| compound | symmetry | system | method | result |
|---|---|---|---|---|
| trigonal Li2BaSe2 | P-3m1 | - | DFT-PBEsol | lowest q = 0 optical phonon frequency ν_opt (minus sign if imaginary) 95.38 1/cm; average electronic part of the relative permittivity 5.098; n_avg (long-wavelength limit, mean over directions) 2.258; signed birefringence (nε − nω) -0.005 |
| tetragonal MgCu2SiS4 | I-42m | - | DFT-PBEsol | lowest q = 0 optical phonon frequency ν_opt (minus sign if imaginary) 83.01 1/cm; average electronic part of the relative permittivity 6.944; average κL at 300 K 6.275 W/m·K; phonon thermal conductivity perpendicular to the c-axis at 300 K 6.668 W/m·K; lattice thermal conductivity parallel to c (300 K) 5.487 W/m·K; average lattice thermal conductivity of the isotopically pure crystal at 300 K 6.323 W/m·K |
| cubic Cs2NaZnF6 | Fm-3m | - | DFT (r2SCAN) | lowest q = 0 optical phonon frequency ν_opt (minus sign if imaginary) 80.95 1/cm |
| IrGe2 | Pnnm | - | hybrid DFT (HSE06) | lowest q = 0 optical phonon frequency ν_opt (minus sign if imaginary) 67.25 1/cm |
| monoclinic GaAlAs2 | Cm | - | DFT-PBEsol | lowest q = 0 optical phonon frequency ν_opt (minus sign if imaginary) 58.45 1/cm |
| trigonal VWSe3Te | P3m1 | - | rVV10 | lowest q = 0 optical phonon frequency ν_opt (minus sign if imaginary) 20.51 1/cm |
| cubic LaAgAlIn | F-43m | - | DFT-PBEsol | lowest q = 0 optical phonon frequency ν_opt (minus sign if imaginary) 96.06 1/cm |
| K2BaSrI6 | R3 | -1.5% biaxial strain in the (0001) plane, other dimensions held | DFT (r2SCAN) | lowest q = 0 optical phonon frequency ν_opt (minus sign if imaginary) 25.11 1/cm; average electronic part of the relative permittivity 2.955; n_avg (long-wavelength limit, mean over directions) 1.719; signed birefringence (nε − nω) 0.002 |
| cubic CdRhNiSn | F-43m | - | HISS | lowest q = 0 optical phonon frequency ν_opt (minus sign if imaginary) 119.1 1/cm |
| tetragonal CoPdZn2N | P4/mmm | - | DFT (r2SCAN) | lowest q = 0 optical phonon frequency ν_opt (minus sign if imaginary) 76.24 1/cm |
| MoP | P-6m2 | - | HSE12s | lowest q = 0 optical phonon frequency ν_opt (minus sign if imaginary) 425.0 1/cm |
| monoclinic Al3Ga2Sb2As3 | Cm | -1% biaxial strain in the (001) plane | PET-OMAD-S (machine-learned potential) | lowest q = 0 optical phonon frequency ν_opt (minus sign if imaginary) 51.14 1/cm |
| cubic Ca2Sn | Fm-3m | - | DFT-PBEsol | lowest q = 0 optical phonon frequency ν_opt (minus sign if imaginary) 145.6 1/cm; average κL at 300 K 5.286 W/m·K; average lattice thermal conductivity of the isotopically pure crystal at 300 K 5.419 W/m·K |
| cubic RhBiSe | P213 | - | DFT (r2SCAN) | lowest q = 0 optical phonon frequency ν_opt (minus sign if imaginary) 78.71 1/cm; average κL at 300 K 10.48 W/m·K; average lattice thermal conductivity of the isotopically pure crystal at 300 K 10.64 W/m·K |
| Ni5InP | P4/mmm | - | PET-OMat-S (machine-learned potential) | lowest q = 0 optical phonon frequency ν_opt (minus sign if imaginary) 123.3 1/cm |
| trigonal RaCd2Sb2 | P-3m1 | at 4 GPa | hybrid DFT (HSE06) | lowest q = 0 optical phonon frequency ν_opt (minus sign if imaginary) 44.88 1/cm |